Calculated properties

oxygen vacancy (V_O) close to the interface between amorphous Al$_{2}$O$_{3}$ and amorphous SiO$_{2}$, layer: amorphous SiO$_{2}$, distance from interface 1: 4.7 Å, bonded atoms: 2 Si by HSE06 (remark: one site in one model; a metastable level; a lower state of another sort isn't counted; this method missed its lab check; includes rebonding) -> charge transition level above the a-Al$_{2}$O$_{3}$ VBM for +1 → 0, at the fixed geometry of the initial charge state 3.18 eV, ionic relaxation energy in charge state 0 after a vertical transition from charge state +1 2.43 eV, charge transition level above the a-Al$_{2}$O$_{3}$ VBM for 0 → +1, at the fixed geometry of the initial charge state -0.21 eV, ionic relaxation energy in charge state +1 after a vertical transition from charge state 0 0.96 eV, mass-weighted displacement ΔQ between charge states +1 and 0 3.8 amu^½ Å
gas-phase ion-pair formation e⁻ + BMe2(OEt) → BMe2⁺ + OEt⁻ + e⁻ by ωB97M-V//ωB97X-D3(BJ) (remark: not checked against measurements) -> thermodynamic threshold energy at 0 K 10.15 eV